Calculations on Al4P2AsSb (space group I-4) with r2SCAN yield a transverse speed of sound in a polycrystal of 3.677 km/s and an elastic Debye temperature of 427.3 K.
With HSE06, we obtain for CuFr2Cl5 (space group #123) a transverse speed of sound in a polycrystal of 1.237 km/s and an elastic Debye temperature of 124.4 K.
Calculations on AlGa2In2N5 (space group #160) with PBEsol yield a transverse speed of sound in a polycrystal of 3.560 km/s and an elastic Debye temperature of 506.1 K.
Calculations on CrGa2N3 (space group #12) with r2SCAN yield a transverse speed of sound in a polycrystal of 4.924 km/s and an elastic Debye temperature of 772.6 K.
Calculations on BiZn2Ca2Ba2As3 (space group #8) with MACE-MPA-0+D3(BJ) (machine-learned potential) yield a transverse speed of sound in a polycrystal of 1.988 km/s and an elastic Debye temperature of 218.1 K.
Calculations on Ba2AgMg (space group Amm2) with r2SCAN yield a transverse speed of sound in a polycrystal of 1.290 km/s and an elastic Debye temperature of 125.1 K.
Calculations on Al7P4As3 (space group #146) with PBEsol yield a transverse speed of sound in a polycrystal of 3.801 km/s and an elastic Debye temperature of 453.6 K.
With HSE06, we obtain for BaEu4La (space group P4/mmm) a transverse speed of sound in a polycrystal of 1.220 km/s and an elastic Debye temperature of 108.4 K.
With PBEsol, we obtain for RbCsSe2 (space group #26) a transverse speed of sound in a polycrystal of 1.345 km/s and an elastic Debye temperature of 136.8 K.
Calculations on AlGaZnSc (space group #47) with HSE06 yield a transverse speed of sound in a polycrystal of 3.683 km/s and an elastic Debye temperature of 471.2 K.
Calculations on GaSc2YN4 (space group #6) with PBEsol yield a transverse speed of sound in a polycrystal of 3.067 km/s and an elastic Debye temperature of 429.8 K.
Calculations on Cd2SO (space group #8) with PBEsol yield a transverse speed of sound in a polycrystal of 1.476 km/s and an elastic Debye temperature of 183.3 K.